DFT results

formula	case	theory	selectivity
SiO₂ with ATO topology at 250 K and 6 bar	10% krypton in argon	VASP (PBE-D3)	16.9